Calculated properties

compound; case; method; principal ¹³C hyperfine value (smallest in size) [MHz]; principal ¹³C hyperfine value (middle in size) [MHz]; principal ¹³C hyperfine value (largest in size) [MHz]; core-polarization part of the isotropic ¹³C hyperfine coupling [MHz]
4H-SiC; N–vacancy complex (NC–VC), 4H polytype, charge 0, spin 1/2, on the hexagonal site of C and the quasi-cubic site of C, about Cs symmetry, nucleus: C with 4 Si at 1.87 to 2.01 Å, 3.43 Å from the atom with the most spin, mean of 2 alike; HSE; 31.1; 31.4; 44.7; -4.38